First-principles data

Nb solute at the (11-22)[1-100] symmetrical tilt grain boundary in hcp Ru, solute coverage of one atom per 0.95 nm² | r2SCAN (remark: only its sign was checked against measurements; the host has moments that may be an artifact) | Rice-Wang embrittlement energy per solute atom, signed negative for embrittlers and positive for cohesion enhancers, solute at its lowest-energy site on either fracture surface -0.10 eV | ΔW_sep (solute at its lowest-energy fracture-surface site) -0.02 J m-2
interstitial B at the Si-terminated CoSi2(111)/N-terminated WC-type TaN(0001) coincidence interface, solute coverage 1 atom per 0.86 nm², 7:12 coincidence cell, 10.9° rotation, TaN strained -2.2% and -2.2% | RPBE (remark: the same calculation in r2SCAN missed its lab check; an idealized interface, with no sites tried inside the TaN; it's nearly two separate defects in one place; a lower structure may exist; the clean interface may be only metastable; on the faces it's nearly two separate defects; the conductor would break within itself first; the fracture surfaces are metastable) | Δ(2γ_int) per solute atom in the Rice-Wang model, solute on the CoSi2 fracture surface (negative = embrittling) 0.89 eV
Hf at the Mo(001)/TiN(001) coincidence interface, solute coverage 1 atom per 0.79 nm², 8:9 coincidence cell, 45° rotation, TiN strained -0.7% and -0.7% | r2SCAN (remark: this method missed its lab check; an idealized interface, with no sites tried inside the TiN) | Δ(2γ_int) per solute atom in the Rice-Wang model, solute on the Mo fracture surface (negative = embrittling) 0.35 eV | ΔW_sep per unit area, solute staying with the Mo slab on separation 0.07 J m-2
Sb solute at the Σ13 (431)/[-111] symmetrical tilt grain boundary of bcc Mo, solute coverage of one atom per 1.01 nm² | RPBE (remark: only its sign in r2SCAN was checked against measurements) | Rice-Wang embrittlement energy per solute atom, signed negative for embrittlers and positive for cohesion enhancers, solute at its lowest-energy site on either fracture surface -2.38 eV
Fe at the Cu(111)/TiN(111) coincidence interface with Ti-terminated TiN, solute coverage 1 atom per 0.66 nm², 4:3 coincidence cell, 30° rotation, TiN strained -2.4% and -2.4% | RPBE (remark: the same calculation in r2SCAN missed its lab check; an idealized interface, with no sites tried inside the TiN; the conductor would break within itself first) | Δ(2γ_int) per solute atom in the Rice-Wang model, solute on the TiN fracture surface (negative = embrittling) 0.37 eV
Mn substituting for Al at the coincidence interface of Al-terminated θ-CuAl2(001) with N-terminated WC-type TaN(0001), one solute atom per 1.08 nm², matched at 3:15 surface cells, rotated by 15°, TaN strained by 0.1% and -3.7% | r2SCAN (remark: this method missed its lab check; an idealized interface, with no sites tried inside the TaN; may depend strongly on the coverage; the conductor would break within itself first; the fracture surfaces are metastable) | Δ(2γ_int) per solute atom in the Rice-Wang model, solute on the CuAl2 fracture surface (negative = embrittling) -0.15 eV | solute effect on work of separation, ΔW_sep per unit area, solute on the CuAl2 cleavage surface -0.02 J m-2
Mn substituting for Ru at the coincidence interface of RuAl(110) with Si-terminated 3C-SiC(111), one solute atom per 1.64 nm², matched at 13:20 surface cells, rotated by 16.1°, SiC strained by 0.8% and -1.3% | RPBE (remark: the same calculation in r2SCAN missed its lab check; an idealized interface, with no sites tried inside the SiC) | Δ(2γ_int) per solute atom in the Rice-Wang model, solute on the RuAl fracture surface (negative = embrittling) -0.25 eV
Sc at the Σ17 (410) symmetric tilt grain boundary ([001] tilt axis) in fcc Cu, solute coverage of one atom per 0.79 nm² | r2SCAN (remark: only its sign was checked against measurements) | Rice-Wang embrittlement energy per solute atom, signed negative for embrittlers and positive for cohesion enhancers, solute at its lowest-energy site on either fracture surface 0.73 eV | ΔW_sep (solute at its lowest-energy fracture-surface site) 0.15 J m-2
Cu at the coincidence interface of Mo(110) with N-terminated WC-type TaN(0001), one solute atom per 1.05 nm², matched at 15:14 surface cells, rotated by 0.4°, TaN strained by 1.4% and -0.7% | r2SCAN (remark: this method missed its lab check; an idealized interface, with no sites tried inside the TaN; the fracture surfaces are metastable) | Δ(2γ_int) per solute atom in the Rice-Wang model, solute on the TaN fracture surface (negative = embrittling) -0.22 eV | solute effect on work of separation, ΔW_sep per unit area, solute on the TaN cleavage surface -0.03 J m-2
Ti replacing Si at the (114)[1-10] STGB in C11b MoSi2, solute coverage of one atom per 0.81 nm² | r2SCAN (remark: not checked against measurements; the host has moments that may be an artifact; the fracture surfaces are metastable) | Rice-Wang embrittlement energy per solute atom, signed negative for embrittlers and positive for cohesion enhancers, solute at its lowest-energy site on either fracture surface 0.39 eV | ΔW_sep (solute at its lowest-energy fracture-surface site) 0.08 J m-2 | segregation energy at the free surface for the solute in its preferred site on either fracture surface, zero at a substitutional site in bulk MoSi2 (negative = segregates) -1.10 eV
substitutional As at a Si site of the coincidence interface joining Si-terminated CoSi2(111) to body-centred cubic Ta(110), one solute per 1.22 nm² of interface, lattice-matched at 5:8 surface cells with a 24.7° twist, mismatch strain of 0.5% and -1.5% taken up by Ta | r2SCAN (remark: this method missed its lab check; an idealized interface, with no sites tried inside the Ta; the conductor would break within itself first) | Δ(2γ_int) per solute atom in the Rice-Wang model, solute on the Ta fracture surface (negative = embrittling) -1.28 eV | ΔW_sep per unit area, solute staying with the Ta slab on separation -0.17 J m-2
Al substituting for Si at the Σ3 (112)[1-10] symmetric tilt boundary in fluorite CoSi2, solute coverage of one atom per 1.04 nm² | RPBE (remark: not checked against measurements; the fracture surfaces are metastable) | Rice-Wang embrittlement energy per solute atom, signed negative for embrittlers and positive for cohesion enhancers, solute at its lowest-energy site on either fracture surface 0.06 eV